According to r²SCAN, rhombohedral ordered Ga₀.₅In₀.₅S (R3m, #160) has a bulk modulus of 23 GPa.
According to vdW-DF2, cubic RhSi₂ (Fm-3m, #225) has a bulk modulus of 115 GPa.
According to HSE06+D3(BJ), rhombohedral La₃N₂ (R-3m, #166) has a bulk modulus of 65 GPa.
According to PET-OMat-S+D3(BJ) (machine-learned potential), trigonal CsRbCd₂As₂ (P-3m1, #164) has a bulk modulus of 26 GPa.
According to PET-OMat-S (machine-learned potential), trigonal Cs₂LiScCl₆ (P-3m1, #164) has a bulk modulus of 12 GPa.
At the PET-OMAD-S (machine-learned potential) level, monoclinic CaAuO₂ (C2/m, #12) shows a bulk modulus of 102 GPa.
At the PET-OMat-S+D3(BJ) (machine-learned potential) level, monoclinic CuZnInSe₃ (Cm, #8) shows a bulk modulus of 60 GPa.
According to PET-OMat-S (machine-learned potential), SrCa3Ag6In2 (Pm) has a bulk modulus of 44 GPa.
At the PBEsol level, orthorhombic W₂CoNi (Pmm2, #25) shows a bulk modulus of 298 GPa.
At the PET-OMAD-S (machine-learned potential) level, BaCaSn2Te4 (P2/m) shows a bulk modulus of 41 GPa.
At the PET-OMAD-S (machine-learned potential) level, tetragonal TaTi₃C₂N₂ (I4/mmm, #139) shows a bulk modulus of 255 GPa.
At the PET-OMAD-S+D3(BJ) (machine-learned potential) level, monoclinic Li₂MgSnSe₄ (P2/m, #10) shows a bulk modulus of 49 GPa.
At the PBEsol level, monoclinic BaAs₂Bi (C2/m, #12) shows a bulk modulus of 32 GPa.
At the PBEsol level, TaNbNi2 (P4/mmm) shows a bulk modulus of 218 GPa.
According to PET-OMat-S (machine-learned potential), MgAsSe2Br (C2/m) has a bulk modulus of 19 GPa.
According to r²SCAN, rhombohedral SbInSe₂ (R-3m, #166) has a bulk modulus of 40 GPa.
At the MACE-MPA-0 (machine-learned potential) level, monoclinic CaMgSe₂ (C2/m, #12) shows a bulk modulus of 41 GPa.
According to SevenNet-l3i5 (machine-learned potential), ZrSn2O6 (P-31m) has a bulk modulus of 181 GPa.
At the PBEsol level, IrBiS (P213) shows a bulk modulus of 146 GPa.
At the MACE-MPA-0 (machine-learned potential) level, monoclinic CsMgAuSeS (C2/m, #12) shows a bulk modulus of 15 GPa.
According to r²SCAN, cubic TiTaMoAl (F-43m, #216) has a bulk modulus of 182 GPa.
According to HSE06, BaMgPt2Si (I-4m2) has a bulk modulus of 76 GPa.
According to PET-OMAD-S (machine-learned potential), CaPbS2 (C2/m) has a bulk modulus of 56 GPa.
At the PET-MAD-S 1.6 (machine-learned potential) level, trigonal Y₂Zn₆Ga (P-3m1, #164) shows a bulk modulus of 73 GPa.